Simulation summary

[r2SCAN+rVV10] F-43m CdSe(110) on P-4m2 InGaSb2(100) [zincblende (110)]: ideal work of separation = 1.03 J m⁻², minimum interfacial distance = 2.67 Å, interface dipole = 0.343 eV
[r2SCAN+rVV10] Pmn2_1 Cu2CdGeS4 (110)/Pn-3m Cu2O (111) stack: ideal work of separation = 1.00 J m⁻², minimum interfacial distance = 2.03 Å, interface dipole = -0.0480 eV
[r2SCAN+rVV10] Fm-3m CoSi2 (111)/P6_3/mcm Ti5Si3 (0001) stack: ideal work of separation = 3.48 J m⁻², minimum interfacial distance = 2.32 Å, work function difference (CoSi2 minus Ti5Si3) = 2.32 eV
[r2SCAN+rVV10] I4/mmm Ba2ZrO4 (001)/C2/m Ga2O3 (100) stack: ideal work of separation = 0.927 J m⁻², minimum interfacial distance = 1.95 Å, interface dipole = -2.34 eV
[r2SCAN+rVV10] P6/mmm TaB2 (10-11)/Fm-3m TbAs (100) stack: ideal work of separation = 1.43 J m⁻², minimum interfacial distance = 2.20 Å, work function difference (TaB2 minus TbAs) = 0.524 eV
[r2SCAN+rVV10] Pm-3m RbHgF3 (100)/Fd-3m Ge (100) stack: ideal work of separation = 2.07 J m⁻², minimum interfacial distance = 1.76 Å, interface dipole = -0.0887 eV
[r2SCAN+rVV10] P-4m2 InGaP2 (100) [zincblende (110)]/Pm-3m SrTiO3 (100) stack, lattice match 4: ideal work of separation = 0.831 J m⁻², minimum interfacial distance = 2.24 Å, interface dipole = 0.416 eV
[r2SCAN+rVV10] Fddd Ag2SO4 (011)/Im-3 IrP3 (110) stack: ideal work of separation = 1.42 J m⁻², minimum interfacial distance = 2.18 Å, interface dipole = 0.610 eV
[r2SCAN+rVV10] I4/mcm Ba3SiO5(001) on Pm-3m LaAlO3(100), fit 2: ideal work of separation = 2.82 J m⁻², minimum interfacial distance = 1.94 Å, interface dipole = -1.54 eV
[r2SCAN+rVV10] Ta-terminated tungsten carbide-type TaN (10−12)–Ga (010) interface: ideal work of separation = 3.27 J m⁻², work of adhesion (lesser of the work of separation and twice the metal surface energy) = 2.64 J m⁻², wetting angle θ = 0 deg, vertical distance across the interface = 1.10 Å
[r2SCAN+rVV10] Fm-3m Pt (100)/Cmcm NbB (111) stack: ideal work of separation = 5.52 J m⁻², minimum interfacial distance = 2.07 Å, work function difference (Pt minus NbB) = 1.59 eV
[r2SCAN+rVV10] P6_3/mmc V2AlC (0001)/P6/mmm MgB2 (0001) stack, lattice match 2: ideal work of separation = 5.97 J m⁻², minimum interfacial distance = 2.08 Å, work function difference (V2AlC minus MgB2) = -0.822 eV
[r2SCAN+rVV10] Fm-3m SrO(100) on Pnma CuSbS2(001): ideal work of separation = 0.644 J m⁻², minimum interfacial distance = 1.96 Å, interface dipole = -1.61 eV
[r2SCAN+rVV10] P-3m1 SrMg2N2 (0001)/R-3c Al2O3 (0001) stack: ideal work of separation = 2.25 J m⁻², minimum interfacial distance = 1.84 Å, interface dipole = 0.854 eV
[r2SCAN+rVV10] Pbam PbZrO3 (100)/Fddd Sc2Te3 (001) stack: ideal work of separation = 0.569 J m⁻², minimum interfacial distance = 1.89 Å, interface dipole = -1.03 eV
[r2SCAN+rVV10] Fm-3m Mg2Si (111)/I4/mmm BaO2 (001) stack: ideal work of separation = 1.33 J m⁻², minimum interfacial distance = 1.76 Å, interface dipole = 1.04 eV